According to PBEsol on HSE06 geometries, Cu_Ge in tetragonal GeO₂ (charge -2, spin 1/2, about C2h symmetry, nucleus: Ge with 6 O at 1.80 to 1.93 Å, 2.83 Å from the atom with the most spin, mean of 2 alike) (remark: the isotropic part lacks core polarization) has a ⁷³Ge Fermi contact hyperfine interaction of 6.00 MHz and a ⁷³Ge dipolar hyperfine constant T (A∥ = a_iso + 2T) of 0.16 MHz.

At the DD-PBE0 on HSE06 geometries level, Cd_Ge in Ge (at the measured lattice, charge -1, spin 1/2, about Cs symmetry, nucleus: Ge with 3 Ge at 2.41 to 2.45 Å and 1 Cd at 2.52 Å, 4.12 Å from the atom with the most spin, mean of 2 alike) (remark: probably depends on the cell's size; sensitive to the k-mesh; the isotropic part lacks core polarization) shows a ⁷³Ge Fermi contact hyperfine interaction of -4.24 MHz and a ⁷³Ge dipolar hyperfine constant T (A∥ = a_iso + 2T) of -2.01 MHz.

According to DD-PBE0 on HSE06 geometries, Se on Si's site in zinc-blende SiGe (space group F-43m) (an ordered alloy, charge +1, spin 1/2, about Td symmetry, nucleus: Ge with 4 Si at 2.40 Å, 3.78 Å from the atom with the most spin, mean of 12 alike) (remark: the isotropic part lacks core polarization) has a ⁷³Ge Fermi contact hyperfine interaction of -6.94 MHz and a ⁷³Ge dipolar hyperfine constant T (A∥ = a_iso + 2T) of -0.28 MHz.